The reaction Ge-Se + HF → Ge-F + H-Se of one molecule with one Ge-Se bond in amorphous GeSe (at one 2.37 Å bond picked as typical, with the attacked Ge bonded to 2 Se and 2 Ge, and the leaving Se to 2 Ge at an angle of 107° to the bond, with the molecule beside it, before it reacts) was studied in r²SCAN+rVV10 (remark: a learned potential made the glass; other bonds change too), where its distance of the departing selenium atom from the attacked germanium atom equals 2.38 Å, its interatomic distance from the attacked Ge center to the F of the reacting molecule equals 5.13 Å, its F(molecule)–H(transferred) distance equals 0.96 Å and its internuclear distance r from the migrating H to the leaving-group Se equals 2.15 Å.

Within r²SCAN+rVV10, the reaction Ge-Se + H2 → Ge-H + H-Se of one molecule with one Ge-Se bond in amorphous-phase GeSe2 (product of attack on a representative 2.36 Å Ge–Se bond, attacked Ge initially coordinated by 4 Se, leaving Se by 2 Ge at 102° to that bond) (remark: a learned potential made the glass) is found to have a distance of the departing selenium atom from the attacked germanium atom of 3.20 Å, a Ge–H distance (attacked atom to the molecule's attacking atom) of 1.53 Å, a H(attacking)–H(transferred) distance of 2.43 Å and an internuclear distance r from the migrating H to the leaving-group Se of 1.47 Å.